First-principles data

According to r2SCAN+rVV10 on r2SCAN geometries, one impact of a neutral 25 eV He atom on rearranged form of amorphous Si3N4 with F and NH (incident along the normal, on a line that passes 1.77 Å from H 0.7 Å above the top and 1.30 Å from N at the top, slab at 0 K, at the moment of the greatest force on the projectile) (remark: not checked against measurements; one trajectory, not a mean; a learned potential made the glass) has a potential energy relative to the slab at rest and the projectile at infinity of 13.83 eV.
According to r2SCAN ΔSCF, an O atom (neighbours Ga at 1.83 Å (which has 4 O), Zn at 1.90 Å (4 O), In at 2.18 Å (3 O); 2.27 Å from the defect) at an O vacancy holding one H (charge -1; as H on metal; the missing O was bonded to 1 In and 2 Ga; nearest metals Ga at 1.9 Å, Ga at 2.0 Å, In at 2.3 Å, In at 3.0 Å and Zn at 3.5 Å) in a-InGaZnO (In:Ga:Zn = 2:1:1) (remark: not checked against measurements; a learned potential made the glass; it may ionize in a larger cell; metals trap two of the electrons, and in HSE06 such forms are almost never as stable as charge +1; without the cell's charged background, about 0.2 eV higher per unit of positive charge) has a ΔBE(O 1s) relative to the O mean in the defect-free film of -0.21 eV.